ZrSSe (space group P3m1, no. 156), nanosheet, 3 layers thick
functional: PBE+D3(BJ)
mean NN distance: 2.600 Å
height difference Δz between the highest and lowest atoms: 14.86 Å
mean interlayer d-spacing: 5.901 Å

H₆AlO₄Cl (space group C2/c, no. 15), I dopant on a Cl site (I_{Cl}), 1 of 4 replaced
functional: RPBE
remark: doubtful: it includes the strain energy of another functional's geometry
ΔE_sub: 1.06 eV

ordered Na₀.₅Li₀.₅NbO₃ (space group R3, no. 146)
functional: MACE-MPA-0 (machine-learned potential)
mean atomic volume: 12.0 Å³/atom

(1 1 0)-oriented rock-salt barium selenide surface (space group Fm3̄m, no. 225), t_film = 18.9 Å
functional: PBE+D3
IP: 3.90 eV
experiment: BaSe (cubic, Fm-3m): ionisation energy = 4.7 eV (298 K, photoelectric threshold)

GST124, nanosheet
functional: HSE
remark: doubtful
IP: 4.74 eV

(0 1 0)-oriented PtNiGe₂ surface (space group P2₁/c, no. 14), t_film = 8.9 Å
functional: GGA-PBEsol
calculated bandgap: 0.00 eV

ScBiO2S (space group Cmcm)
functional: MACE-MPA-0 (machine-learned potential)
largest normal-mode wavenumber at the simulation cell's Brillouin-zone center: 607.5 cm^-1

ordered WSe₁.₂₅Te₀.₇₅ (space group Pm, no. 6), Ta dopant on a W site (Ta_{W}) (site 2 of 4), 1 of 8 replaced
functional: LDA
remark: doubtful: it includes the strain energy of another functional's geometry
ΔE_sub: -0.68 eV